{"compound": "TiCoNiCu", "space_group": "Pmmm, no. 47", "method": "GGA-PBEsol", "average volume per atom [Å^3/atom]": 11.4}